First-principles data

With DFT-r2SCAN, we obtain for an O atom (bonded to 2 In and 2 Zn; 2.79 Å from the defect) at an O vacancy (charge 0; the missing O was bonded to 1 In, 1 Ga and 2 Zn; nearest metals Ga at 1.5 Å, In at 1.9 Å, Zn at 2.2 Å, Zn at 2.5 Å and In at 3.5 Å) in InGaZnO4 quenched into the amorphous state at 270 K ps⁻¹ (remark: such values missed their lab check; a learned potential made the glass) an oxygen-17 quadrupolar coupling C_Q of 2.33 MHz and an EFG asymmetry parameter η of 0.40.